Relaxed structures from a DFT study of C substituting for Si at the coincidence interface of Si-terminated NiSi2(111) with Ta-terminated WC-type TaN(0001)

They can include metastable forms and reference structures, such as a clean host or a free molecule. Learned potentials proposed many of the starting structures, and made any amorphous part.

A slab (CN36Ni35Si69Ta48), relaxed in r2SCAN with the first 45 atoms held:
189
Lattice="9.52 3.2978 0 -7.616 6.5957 0 0 0 37.73" pbc="T T F"
N -1.901 5.497 13.609
N 4.792 1.668 13.718
N -0.963 2.733 13.705
N 0.956 4.913 13.718
N -4.764 6.067 13.705
N 5.685 6.612 13.718
N 0.023 7.691 13.705
N 0.003 0 13.788
N 1.926 2.192 13.76
N 6.664 3.868 13.76
N 3.811 4.398 13.818
N 2.843 7.133 13.76
Ta -2.244 3.912 15.079
Ta -0.357 5.992 15.079
Ta -3.102 6.586 15.079
Ta 6.405 2.235 15.177
Ta 0.641 3.232 15.177
Ta 4.386 7.726 15.177
Ta -1.255 1.158 15.26
Ta 3.573 2.709 15.299
Ta 5.392 5.036 15.299
Ta 2.468 5.448 15.299
Ta -5.982 7.107 15.26
Ta 1.534 8.226 15.26
Si 0.003 0 17.331
Si 5.538 3.339 17.341
Si 2.03 3.431 17.341
Si 3.864 6.423 17.341
Si -1.952 3.1 17.37
Si -3.952 6.74 17.37
Si 0.2 6.652 17.37
Ni -1.901 5.497 17.716
Ni 0.037 2.179 18.001
Ni -5.744 5.477 18.001
Ni 0.003 8.835 18.001
Ni 3.757 2.242 18.319
Ni 5.705 5.429 18.319
Ni 1.97 5.522 18.319
Si -3.797 4.417 18.76
Si -0.018 4.395 18.76
Si -1.888 7.679 18.76
Si 1.878 1.1 18.882
Si 7.633 4.373 18.882
Si 1.921 7.72 18.882
Si 3.811 4.398 19.055
Ta 1.588 0.552 6.509
Ta -1.267 1.099 6.509
Ta 6.35 2.201 6.506
Ta 3.493 2.751 6.511
Ta 0.638 3.298 6.506
Ta -2.22 3.847 6.5
Ta -5.076 4.398 6.506
Ta 5.396 4.947 6.511
Ta 2.543 5.497 6.511
Ta -0.313 6.048 6.5
Ta -3.172 6.598 6.5
Ta 1.59 8.246 6.509
N 0.003 0.001 7.983
N 4.762 1.654 7.977
N 1.908 2.199 7.982
N -0.948 2.747 7.976
N 6.666 3.85 7.982
N 3.811 4.398 7.986
N 0.958 4.946 7.977
N -1.901 5.498 7.968
N -4.76 6.048 7.976
N 5.712 6.595 7.977
N 2.858 7.145 7.982
N 0.004 7.698 7.976
Ta 1.588 0.551 9.402
Ta -1.267 1.099 9.402
Ta 6.35 2.202 9.396
Ta 3.494 2.751 9.406
Ta 0.639 3.297 9.396
Ta -2.22 3.846 9.383
Ta -5.077 4.397 9.396
Ta 5.395 4.947 9.406
Ta 2.543 5.496 9.406
Ta -0.312 6.047 9.383
Ta -3.172 6.599 9.383
Ta 1.59 8.246 9.402
N 4.764 1.659 10.845
N -0.948 2.742 10.843
N 0.962 4.942 10.845
N -1.901 5.497 10.819
N -4.764 6.049 10.843
N 5.706 6.593 10.845
N 0.008 7.701 10.843
N 0.003 0.001 10.862
N 1.912 2.198 10.859
N 6.666 3.853 10.858
N 3.811 4.398 10.869
N 2.855 7.143 10.859
Ta 1.588 0.554 12.315
Ta 6.357 2.21 12.296
Ta 3.499 2.755 12.328
Ta 0.643 3.287 12.296
Ta -2.226 3.841 12.256
Ta 8.251 4.394 12.315
Ta 5.39 4.949 12.328
Ta 2.543 5.489 12.328
Ta -0.304 6.044 12.256
Ta -3.173 6.607 12.256
Ta 4.433 7.697 12.296
Ta 1.593 8.245 12.315
Si -1.901 5.497 20.215
Si 0.002 2.199 20.357
Si -5.709 5.5 20.357
Si 0.006 8.795 20.357
Si 3.803 2.222 20.546
Si 1.932 5.494 20.546
Si 5.702 5.478 20.546
Ni -1.868 7.667 21.147
Ni 1.874 1.081 21.217
Ni -3.798 4.439 21.15
Ni -0.037 4.385 21.151
Ni 7.655 4.378 21.221
Ni 1.907 7.734 21.216
Ni 3.812 4.397 21.386
Si -1.916 3.301 21.968
Si 1.873 3.289 21.997
Si 5.741 3.272 21.996
Si -7.611 6.594 22.037
Si -3.796 6.608 21.967
Si 0.01 6.584 21.97
Si 3.817 6.63 21.999
Si 1.895 1.089 23.546
Si -3.802 4.422 23.507
Si -0.019 4.395 23.508
Si -1.882 7.679 23.502
Si 1.904 7.715 23.546
Si 3.812 4.397 23.642
Si 7.642 4.391 23.551
Ni -1.918 3.298 24.309
Ni 1.876 3.292 24.326
Ni 5.742 3.273 24.324
Ni -3.8 6.613 24.307
Ni 0.014 6.59 24.312
Ni 3.812 6.626 24.331
Ni -7.606 6.593 24.376
Si -0.015 2.199 25.119
Si 3.807 2.204 25.1
Si -5.696 5.509 25.133
Si -1.902 5.503 25.091
Si 1.905 5.498 25.111
Si 5.708 5.492 25.096
Si 0.013 8.783 25.132
Si -1.906 3.3 26.643
Si -3.803 6.602 26.645
Si 1.894 3.295 26.659
Si 5.723 3.288 26.657
Si -7.599 6.588 26.689
Si 0.005 6.609 26.652
Si 3.8 6.602 26.666
Ni -0.004 2.197 27.442
Ni 3.807 2.203 27.428
Ni -1.899 5.506 27.415
Ni 1.892 5.496 27.446
Ni 5.706 5.49 27.417
Ni -5.688 5.49 27.468
Ni 0.012 8.8 27.467
Si 1.912 1.095 28.223
Si -3.786 4.389 28.217
Si -0.009 4.395 28.216
Si 3.794 4.396 28.215
Si 7.612 4.404 28.221
Si -1.901 7.708 28.216
Si 1.914 7.695 28.242
Si 0.013 2.181 29.787
Si 3.809 2.197 29.818
Si -5.645 5.447 29.846
Si -1.89 5.533 29.767
Si 1.84 5.476 29.835
Si 5.683 5.48 29.768
Si 0.023 8.858 29.844
Ni 1.926 1.055 30.5
Ni -3.626 4.299 30.498
Ni -0.151 4.309 30.499
Ni 3.757 4.399 30.492
Ni 7.609 4.571 30.505
Ni -1.874 7.739 30.494
Ni 1.915 7.693 30.522
C -1.88 3.284 30.743
Si -0.022 0.033 31.234
Si 1.853 3.279 31.225
Si 5.719 3.354 31.225
Si -3.755 6.556 31.23
Si -0.013 6.559 31.235
Si 3.864 6.598 31.231

A slab (CN36Ni35Si69Ta48), relaxed in r2SCAN with the first 45 atoms held:
189
Lattice="9.52 3.2978 0 -7.616 6.5957 0 0 0 37.73" pbc="T T F"
N -1.901 5.497 13.609
N 4.792 1.668 13.718
N -0.963 2.733 13.705
N 0.956 4.913 13.718
N -4.764 6.067 13.705
N 5.685 6.612 13.718
N 0.023 7.691 13.705
N 0.003 0 13.788
N 1.926 2.192 13.76
N 6.664 3.868 13.76
N 3.811 4.398 13.818
N 2.843 7.133 13.76
Ta -2.244 3.912 15.079
Ta -0.357 5.992 15.079
Ta -3.102 6.586 15.079
Ta 6.405 2.235 15.177
Ta 0.641 3.232 15.177
Ta 4.386 7.726 15.177
Ta -1.255 1.158 15.26
Ta 3.573 2.709 15.299
Ta 5.392 5.036 15.299
Ta 2.468 5.448 15.299
Ta -5.982 7.107 15.26
Ta 1.534 8.226 15.26
Si 0.003 0 17.331
Si 5.538 3.339 17.341
Si 2.03 3.431 17.341
Si 3.864 6.423 17.341
Si -1.952 3.1 17.37
Si -3.952 6.74 17.37
Si 0.2 6.652 17.37
Ni -1.901 5.497 17.716
Ni 0.037 2.179 18.001
Ni -5.744 5.477 18.001
Ni 0.003 8.835 18.001
Ni 3.757 2.242 18.319
Ni 5.705 5.429 18.319
Ni 1.97 5.522 18.319
Si -3.797 4.417 18.76
Si -0.018 4.395 18.76
Si -1.888 7.679 18.76
Si 1.878 1.1 18.882
Si 7.633 4.373 18.882
Si 1.921 7.72 18.882
Si 3.811 4.398 19.055
Ta 1.588 0.551 6.509
Ta -1.267 1.099 6.509
Ta 6.35 2.201 6.507
Ta 3.493 2.751 6.511
Ta 0.638 3.298 6.507
Ta -2.219 3.847 6.5
Ta -5.076 4.398 6.507
Ta 5.396 4.947 6.511
Ta 2.543 5.497 6.511
Ta -0.313 6.048 6.5
Ta -3.172 6.598 6.5
Ta 1.59 8.246 6.509
N 0.003 0.001 7.983
N 4.762 1.654 7.977
N 1.908 2.199 7.982
N -0.948 2.747 7.977
N 6.666 3.85 7.982
N 3.811 4.398 7.986
N 0.958 4.946 7.977
N -1.901 5.498 7.968
N -4.76 6.048 7.977
N 5.712 6.595 7.977
N 2.858 7.145 7.982
N 0.004 7.698 7.977
Ta 1.588 0.551 9.402
Ta -1.267 1.099 9.402
Ta 6.35 2.202 9.397
Ta 3.494 2.751 9.406
Ta 0.639 3.297 9.397
Ta -2.22 3.846 9.383
Ta -5.077 4.397 9.397
Ta 5.395 4.947 9.406
Ta 2.543 5.496 9.406
Ta -0.312 6.047 9.383
Ta -3.172 6.599 9.383
Ta 1.59 8.246 9.402
N 4.764 1.659 10.845
N -0.948 2.742 10.843
N 0.962 4.942 10.845
N -1.901 5.497 10.819
N -4.764 6.049 10.843
N 5.706 6.593 10.845
N 0.008 7.7 10.843
N 0.003 0.001 10.862
N 1.912 2.198 10.859
N 6.666 3.853 10.859
N 3.811 4.398 10.869
N 2.855 7.143 10.859
Ta 1.588 0.554 12.315
Ta 6.357 2.21 12.296
Ta 3.499 2.755 12.328
Ta 0.643 3.287 12.296
Ta -2.226 3.841 12.256
Ta 8.251 4.394 12.315
Ta 5.39 4.949 12.328
Ta 2.543 5.489 12.328
Ta -0.304 6.044 12.256
Ta -3.173 6.607 12.257
Ta 4.433 7.697 12.296
Ta 1.593 8.245 12.315
Si -1.899 5.498 20.215
Si 0.003 2.198 20.362
Si -5.716 5.505 20.357
Si 0.003 8.793 20.357
Si 3.803 2.223 20.547
Si 1.932 5.49 20.545
Si 5.701 5.483 20.546
Ni -3.801 4.451 21.137
Ni -1.869 7.665 21.15
Ni 1.877 1.084 21.227
Ni -0.034 4.384 21.151
Ni 7.651 4.379 21.215
Ni 1.901 7.728 21.205
Ni 3.817 4.4 21.387
Si -1.921 3.306 21.95
Si 1.879 3.293 22.004
Si 5.741 3.269 21.998
Si -3.794 6.611 21.984
Si 0.007 6.581 21.976
Si 3.817 6.636 21.988
Si 1.906 9.886 22.021
Si -3.809 4.437 23.495
Si -0.017 4.393 23.514
Si 7.635 4.388 23.545
Si -1.886 7.674 23.515
Si 1.892 7.7 23.537
Si 1.897 1.089 23.562
Si 3.809 4.399 23.647
Ni -1.936 3.307 24.264
Ni 1.883 3.298 24.331
Ni 5.738 3.267 24.322
Ni -3.797 6.613 24.338
Ni 0.006 6.579 24.313
Ni 3.809 6.638 24.304
Ni 1.903 9.875 24.336
Si -0.016 2.196 25.076
Si 3.795 2.21 25.133
Si -5.702 5.511 25.132
Si -1.895 5.494 25.127
Si 1.904 5.5 25.138
Si 5.696 5.496 25.075
Si 0.015 8.761 25.14
Si -1.909 3.295 26.579
Si 1.896 3.334 26.727
Si 5.718 3.264 26.654
Si -3.79 6.593 26.698
Si 0.017 6.55 26.702
Si 3.839 6.621 26.65
Si 1.926 9.86 26.654
Ni 0.058 2.143 27.322
Ni 3.843 2.194 27.444
Ni -5.686 5.495 27.441
Ni 5.707 5.476 27.378
Ni 1.977 5.552 27.435
Ni -1.897 5.461 27.461
Ni 0.02 8.79 27.453
Si -3.793 4.372 28.228
Si 3.813 4.412 28.241
Si 7.55 4.408 28.162
Si 1.915 1.117 28.255
Si -1.883 7.662 28.258
Si 1.921 7.711 28.252
Si -0.42 4.052 28.603
C -0.915 2.326 29.095
Si 3.793 2.248 29.804
Si -5.72 5.587 29.798
Si 1.898 5.557 29.789
Si 5.703 5.577 29.84
Si 0.008 8.838 29.796
Si -1.901 5.525 30.009
Ni 7.569 4.4 30.47
Ni -3.873 4.482 30.455
Ni 3.798 4.454 30.514
Ni -1.907 7.793 30.527
Ni 1.921 1.162 30.574
Ni 1.916 7.766 30.557
Si -0.056 2.352 30.728
Ni 0.127 4.598 30.746
Si 5.708 3.381 31.2
Si 3.819 6.653 31.201
Si 0.003 0.007 31.258
Si 1.999 3.4 31.326
Si -3.809 6.63 31.252
Si -0.008 6.748 31.286

A slab (CN36Ni35Si69Ta48), relaxed in r2SCAN with the first 45 atoms held:
189
Lattice="9.52 3.2978 0 -7.616 6.5957 0 0 0 37.73" pbc="T T F"
N -1.901 5.497 13.609
N 4.792 1.668 13.718
N -0.963 2.733 13.705
N 0.956 4.913 13.718
N -4.764 6.067 13.705
N 5.685 6.612 13.718
N 0.023 7.691 13.705
N 0.003 0 13.788
N 1.926 2.192 13.76
N 6.664 3.868 13.76
N 3.811 4.398 13.818
N 2.843 7.133 13.76
Ta -2.244 3.912 15.079
Ta -0.357 5.992 15.079
Ta -3.102 6.586 15.079
Ta 6.405 2.235 15.177
Ta 0.641 3.232 15.177
Ta 4.386 7.726 15.177
Ta -1.255 1.158 15.26
Ta 3.573 2.709 15.299
Ta 5.392 5.036 15.299
Ta 2.468 5.448 15.299
Ta -5.982 7.107 15.26
Ta 1.534 8.226 15.26
Si 0.003 0 17.331
Si 5.538 3.339 17.341
Si 2.03 3.431 17.341
Si 3.864 6.423 17.341
Si -1.952 3.1 17.37
Si -3.952 6.74 17.37
Si 0.2 6.652 17.37
Ni -1.901 5.497 17.716
Ni 0.037 2.179 18.001
Ni -5.744 5.477 18.001
Ni 0.003 8.835 18.001
Ni 3.757 2.242 18.319
Ni 5.705 5.429 18.319
Ni 1.97 5.522 18.319
Si -3.797 4.417 18.76
Si -0.018 4.395 18.76
Si -1.888 7.679 18.76
Si 1.878 1.1 18.882
Si 7.633 4.373 18.882
Si 1.921 7.72 18.882
Si 3.811 4.398 19.055
Ta 1.588 0.551 6.509
Ta -1.267 1.099 6.509
Ta 6.35 2.201 6.506
Ta 3.493 2.751 6.511
Ta 0.638 3.298 6.506
Ta -2.219 3.847 6.5
Ta -5.076 4.398 6.507
Ta 5.396 4.947 6.511
Ta 2.543 5.497 6.511
Ta -0.313 6.048 6.5
Ta -3.172 6.598 6.5
Ta 1.59 8.246 6.509
N 0.003 0.001 7.983
N 4.762 1.654 7.977
N 1.908 2.199 7.982
N -0.948 2.747 7.977
N 6.666 3.85 7.982
N 3.811 4.398 7.986
N 0.958 4.946 7.977
N -1.901 5.498 7.968
N -4.76 6.048 7.977
N 5.712 6.595 7.977
N 2.858 7.145 7.982
N 0.004 7.698 7.977
Ta 1.588 0.551 9.402
Ta -1.267 1.099 9.402
Ta 6.35 2.202 9.397
Ta 3.494 2.751 9.406
Ta 0.639 3.297 9.396
Ta -2.22 3.846 9.383
Ta -5.077 4.397 9.397
Ta 5.395 4.947 9.406
Ta 2.543 5.496 9.406
Ta -0.312 6.047 9.383
Ta -3.172 6.599 9.383
Ta 1.59 8.246 9.402
N 4.764 1.659 10.845
N -0.948 2.742 10.843
N 0.962 4.942 10.845
N -1.901 5.497 10.819
N -4.764 6.049 10.843
N 5.706 6.593 10.845
N 0.008 7.7 10.843
N 0.003 0.001 10.862
N 1.912 2.198 10.859
N 6.666 3.853 10.859
N 3.811 4.398 10.869
N 2.855 7.143 10.859
Ta 1.588 0.554 12.315
Ta 6.357 2.21 12.296
Ta 3.499 2.755 12.328
Ta 0.643 3.287 12.296
Ta -2.226 3.841 12.256
Ta 8.251 4.394 12.315
Ta 5.39 4.949 12.328
Ta 2.543 5.489 12.328
Ta -0.304 6.044 12.256
Ta -3.173 6.607 12.256
Ta 4.433 7.697 12.296
Ta 1.593 8.245 12.315
Si -1.899 5.501 20.216
Si 0.002 2.2 20.357
Si -5.709 5.503 20.36
Si 0.008 8.799 20.359
Si 3.805 2.226 20.547
Si 1.929 5.494 20.544
Si 5.7 5.485 20.547
Ni -3.795 4.446 21.148
Ni -0.038 4.384 21.148
Ni -1.863 7.672 21.146
Ni 1.876 1.086 21.215
Ni 7.65 4.386 21.22
Ni 1.906 7.731 21.212
Ni 3.809 4.404 21.388
Si 0.004 0.001 22.02
Si -1.916 3.307 21.973
Si 1.873 3.293 21.999
Si 5.738 3.278 21.995
Si -3.793 6.616 21.967
Si 0.008 6.581 21.967
Si 3.821 6.637 21.998
Si 1.894 1.096 23.547
Si -3.793 4.438 23.507
Si -0.021 4.396 23.508
Si -1.879 7.687 23.505
Si 1.901 7.71 23.542
Si 3.807 4.413 23.648
Si 7.635 4.4 23.552
Ni -1.918 3.311 24.316
Ni 1.873 3.3 24.33
Ni 5.728 3.286 24.32
Ni -3.792 6.631 24.302
Ni 0.011 6.578 24.305
Ni 3.824 6.648 24.325
Ni 1.906 9.889 24.339
Si -0.017 2.203 25.116
Si 3.788 2.215 25.128
Si -5.69 5.537 25.127
Si -1.909 5.517 25.11
Si 1.914 5.509 25.104
Si 5.714 5.506 25.103
Si 0 8.777 25.101
Si 5.686 3.296 26.65
Si 1.904 9.88 26.649
Si -1.908 3.332 26.662
Si 1.881 3.315 26.692
Si -3.812 6.647 26.66
Si 0.003 6.581 26.66
Si 3.822 6.654 26.663
Ni -0.02 2.229 27.397
Ni -1.912 5.529 27.425
Ni 1.933 5.536 27.411
Ni 5.716 5.51 27.418
Ni -0.031 8.778 27.408
Ni 3.772 2.228 27.451
Ni -5.694 5.56 27.455
Si -3.793 4.427 28.226
Si 3.809 4.428 28.231
Si 7.601 4.356 28.177
Si -1.937 7.717 28.231
Si 1.911 7.736 28.19
Si 0.013 4.403 28.265
Si 1.716 1.133 28.428
C -0.257 1.226 29.132
Si 3.867 2.287 29.809
Si -5.583 5.561 29.82
Si -1.864 5.577 29.809
Si 1.943 5.583 29.794
Si 5.713 5.572 29.786
Si -0.009 8.811 29.799
Ni 1.969 7.804 30.438
Ni -3.735 4.437 30.523
Ni 3.822 4.476 30.515
Ni 7.583 4.495 30.452
Ni 0.046 4.554 30.515
Ni -1.87 7.765 30.526
Si 0.087 0.254 30.702
Ni 2.144 1.155 30.665
Si 1.859 3.343 31.084
Si -1.778 3.354 31.092
Si 5.751 3.391 31.218
Si 0.076 6.696 31.231
Si 3.834 6.663 31.218
Si -3.68 6.598 31.308

A slab (CN36Ni35Si69Ta48), relaxed in r2SCAN with the first 45 atoms held:
189
Lattice="9.52 3.2978 0 -7.616 6.5957 0 0 0 37.73" pbc="T T F"
N -1.901 5.497 13.609
N 4.792 1.668 13.718
N -0.963 2.733 13.705
N 0.956 4.913 13.718
N -4.764 6.067 13.705
N 5.685 6.612 13.718
N 0.023 7.691 13.705
N 0.003 0 13.788
N 1.926 2.192 13.76
N 6.664 3.868 13.76
N 3.811 4.398 13.818
N 2.843 7.133 13.76
Ta -2.244 3.912 15.079
Ta -0.357 5.992 15.079
Ta -3.102 6.586 15.079
Ta 6.405 2.235 15.177
Ta 0.641 3.232 15.177
Ta 4.386 7.726 15.177
Ta -1.255 1.158 15.26
Ta 3.573 2.709 15.299
Ta 5.392 5.036 15.299
Ta 2.468 5.448 15.299
Ta -5.982 7.107 15.26
Ta 1.534 8.226 15.26
Si 0.003 0 17.331
Si 5.538 3.339 17.341
Si 2.03 3.431 17.341
Si 3.864 6.423 17.341
Si -1.952 3.1 17.37
Si -3.952 6.74 17.37
Si 0.2 6.652 17.37
Ni -1.901 5.497 17.716
Ni 0.037 2.179 18.001
Ni -5.744 5.477 18.001
Ni 0.003 8.835 18.001
Ni 3.757 2.242 18.319
Ni 5.705 5.429 18.319
Ni 1.97 5.522 18.319
Si -3.797 4.417 18.76
Si -0.018 4.395 18.76
Si -1.888 7.679 18.76
Si 1.878 1.1 18.882
Si 7.633 4.373 18.882
Si 1.921 7.72 18.882
Si 3.811 4.398 19.055
Ta 1.588 0.552 6.509
Ta -1.267 1.099 6.509
Ta 6.35 2.201 6.506
Ta 3.493 2.751 6.511
Ta 0.638 3.298 6.506
Ta -2.219 3.847 6.5
Ta -5.076 4.398 6.506
Ta 5.396 4.947 6.511
Ta 2.543 5.497 6.511
Ta -0.313 6.048 6.5
Ta -3.172 6.598 6.5
Ta 1.59 8.246 6.509
N 0.003 0.001 7.983
N 4.762 1.654 7.977
N 1.908 2.199 7.982
N -0.948 2.747 7.976
N 6.666 3.85 7.982
N 3.811 4.398 7.986
N 0.958 4.946 7.977
N -1.901 5.498 7.968
N -4.76 6.048 7.977
N 5.712 6.595 7.977
N 2.858 7.145 7.982
N 0.004 7.698 7.977
Ta 1.588 0.551 9.402
Ta -1.267 1.099 9.402
Ta 6.35 2.202 9.396
Ta 3.494 2.751 9.406
Ta 0.639 3.297 9.396
Ta -2.22 3.846 9.383
Ta -5.077 4.397 9.397
Ta 5.396 4.947 9.406
Ta 2.543 5.496 9.406
Ta -0.312 6.047 9.383
Ta -3.172 6.599 9.383
Ta 1.59 8.246 9.402
N 4.764 1.659 10.845
N -0.948 2.742 10.843
N 0.962 4.942 10.845
N -1.901 5.497 10.819
N -4.764 6.049 10.843
N 5.706 6.593 10.845
N 0.008 7.701 10.843
N 0.003 0.001 10.862
N 1.912 2.198 10.859
N 6.666 3.853 10.858
N 3.811 4.398 10.869
N 2.855 7.143 10.859
Ta 1.588 0.554 12.315
Ta 6.357 2.21 12.296
Ta 3.499 2.755 12.328
Ta 0.643 3.287 12.296
Ta -2.226 3.841 12.256
Ta 8.251 4.394 12.315
Ta 5.39 4.949 12.328
Ta 2.543 5.489 12.328
Ta -0.304 6.044 12.256
Ta -3.173 6.607 12.256
Ta 4.433 7.697 12.296
Ta 1.593 8.245 12.315
Si -1.899 5.495 20.216
Si 0.004 2.197 20.357
Si -5.71 5.502 20.355
Si 0.007 8.794 20.357
Si 3.804 2.22 20.545
Si 1.934 5.494 20.546
Si 5.701 5.477 20.547
Ni -3.799 4.442 21.14
Ni -0.032 4.382 21.149
Ni -1.867 7.664 21.145
Ni 1.876 1.081 21.221
Ni 7.656 4.377 21.216
Ni 1.909 7.738 21.219
Ni 3.812 4.392 21.388
Si 0.007 0.002 22.041
Si -1.916 3.303 21.957
Si 1.875 3.285 22.005
Si 5.745 3.269 21.992
Si -3.794 6.608 21.968
Si 0.013 6.582 21.965
Si 3.82 6.629 21.991
Si -3.802 4.425 23.498
Si -0.013 4.391 23.508
Si 7.645 4.394 23.548
Si -1.877 7.674 23.502
Si 1.901 1.085 23.553
Si 3.813 4.387 23.645
Si 1.91 7.719 23.551
Ni -1.921 3.304 24.284
Ni 1.879 3.281 24.343
Ni 5.751 3.266 24.315
Ni -3.794 6.611 24.309
Ni 0.024 6.586 24.3
Ni 3.818 6.621 24.314
Ni 0.012 0.007 24.383
Si -0.02 2.204 25.13
Si 3.819 2.198 25.108
Si -5.689 5.505 25.12
Si -1.893 5.505 25.084
Si 1.914 5.488 25.107
Si 5.716 5.484 25.082
Si 0.028 8.779 25.132
Si -1.92 3.315 26.613
Si 0.03 6.595 26.643
Si 3.825 6.585 26.649
Si 1.907 3.277 26.692
Si 5.751 3.269 26.654
Si -7.587 6.603 26.709
Si -3.807 6.598 26.661
Ni -0.01 2.211 27.435
Ni 3.837 2.188 27.424
Ni -5.686 5.471 27.429
Ni -1.881 5.511 27.403
Ni 1.914 5.481 27.426
Ni 5.727 5.469 27.399
Ni 0.04 8.795 27.451
Si -3.776 4.379 28.18
Si -0.039 4.356 28.241
Si 3.823 4.376 28.215
Si -1.868 7.705 28.223
Si 1.935 7.67 28.233
Si 1.896 1.102 28.277
Si 7.646 4.455 28.255
C -0.838 2.686 29.249
Si 3.886 2.146 29.814
Si 5.717 5.415 29.767
Si -5.647 5.45 29.796
Si -1.844 5.527 29.775
Si 1.99 5.455 29.794
Si 0.094 8.73 29.803
Ni -3.741 4.345 30.437
Ni 2.037 1.014 30.523
Ni 3.865 4.337 30.515
Ni 7.679 4.288 30.493
Ni 0.115 4.389 30.48
Ni 1.989 7.643 30.523
Ni -1.81 7.667 30.52
Si -1.78 3.219 30.77
Si 1.937 3.198 31.096
Si -7.513 6.601 31.095
Si 5.788 3.261 31.227
Si -3.725 6.529 31.219
Si 0.087 6.539 31.226
Si 3.887 6.554 31.212
